Q: What does ωB97M-V//r²SCAN+rVV10 give for the reaction Co(CO)3(NO) → Co(CO)2(NO)* + CO (neutral ligand's displacement) on α-cristobalite SiO2(101) with 4.9 single silanols per nm² (1.63 nm² cell) (remark: not checked against measurements; its electronic state is in doubt)?
A: The activation barrier (from the adsorbed state) is 1.03 eV, the transition-state energy (relative to the separated reactants) is 0.52 eV, the reverse barrier (from the adsorbed products) is 0.35 eV and the overall barrier (largest rise from any state to a later one, desorption included) is 1.03 eV.